DFT results

Calculations on Cs₄Li₃AgTi₂Te₈ in C2, No. 5 with DFT (PBEsol) yield a formation energy of -0.92 eV per atom.
Calculations on Fe₈Co₅Ni₃ in P4mm, No. 99 with DFT-LDA (remark: doubtful: it includes the strain energy of another functional's geometry) yield a formation energy of 0.13 eV per atom.
With HSE06 hybrid DFT, we obtain for Cd₃ZnS₃Te in R3m, No. 160 (remark: doubtful: it includes the strain energy of another functional's geometry) a formation energy of -0.69 eV per atom.
Calculations on Ba₂Ga₂Al₂Se₅S₃ in P1, No. 1 with PET-OMAD-S+D3(BJ) (machine-learned potential) yield a formation energy of -1.25 eV per atom.
With DFT (PBEsol), we obtain for TaW5Au2 in P-4m2 a formation energy of 0.23 eV per atom.
Calculations on Nb₅Pd₂ in I4/mmm, No. 139 with DFT (PBEsol) yield a formation energy of -0.19 eV per atom.
Calculations on In₃Al₂Sb₅ in R3m, No. 160 with HSE06 hybrid DFT yield a formation energy of -0.23 eV per atom.
With HSE06 hybrid DFT, we obtain for Mg2NiCoSb2 in Ibam (remark: doubtful: it includes the strain energy of another functional's geometry) a formation energy of -0.39 eV per atom.
Calculations on Fe₅Ir in P4/mmm, No. 123 with optB88-vdW (remark: doubtful: it includes the strain energy of another functional's geometry) yield a formation energy of -0.02 eV per atom.
Calculations on Hg4Zn3Cd3S6Te4 in Cm with MS0 (remark: doubtful: it includes the strain energy of another functional's geometry) yield a formation energy of -0.39 eV per atom.
Calculations on InAl₃GaBP₆ in Cm, No. 8 with DFT (PBEsol) yield a formation energy of -0.30 eV per atom.
Calculations on TaMoAs₂ in P3̄m1, No. 164 with r2SCAN meta-GGA yield a formation energy of -0.37 eV per atom.
Calculations on Sn6Ge2TeSe7 in I4/mmm with PET-OMAD-S (machine-learned potential) yield a formation energy of -0.36 eV per atom.
Calculations on Sn₂MnTe₄ in C2/m, No. 12 with MACE-MPA-0 (machine-learned potential) yield a formation energy of -0.22 eV per atom.
Calculations on Pt4Al5In in Cm with r2SCAN meta-GGA yield a formation energy of -0.98 eV per atom.
Calculations on Li₂AgAsSe₂S₂ in Fmm2, No. 42 with HSE06 hybrid DFT yield a formation energy of -0.64 eV per atom.
Calculations on SrPtAs in P6̄m2, No. 187 with r2SCAN+SOC (remark: doubtful: it includes the strain energy of another functional's geometry) yield a formation energy of -1.14 eV per atom.
Calculations on MoW3Te8 in Imm2 with r2SCAN meta-GGA (remark: doubtful: it includes the strain energy of another functional's geometry) yield a formation energy of -0.14 eV per atom.
With DFT-LDA, we obtain for Ti₂V₂CN₃ in R3̄m, No. 166 (remark: doubtful: it includes the strain energy of another functional's geometry) a formation energy of -1.53 eV per atom.
Calculations on Ag₄TeO₅ in I4/m, No. 87 with HSE06 hybrid DFT (remark: doubtful: it includes the strain energy of another functional's geometry) yield a formation energy of -0.40 eV per atom.
Calculations on Bi₂In₂Te₃S₃ in Pm, No. 6 with r2SCAN+D3(BJ) yield a formation energy of -0.44 eV per atom.
Calculations on Ge₅Se₆ in C2/m, No. 12 with r2SCAN meta-GGA (remark: doubtful: it includes the strain energy of another functional's geometry) yield a formation energy of -0.14 eV per atom.
With DFT (PBEsol), we obtain for InAl₃As₃Sb in Cm, No. 8 a formation energy of -0.29 eV per atom.
With BEEF-vdW, we obtain for Rh₂ZnGe in P4/mmm, No. 123 (remark: doubtful: it includes the strain energy of another functional's geometry) a formation energy of -0.45 eV per atom.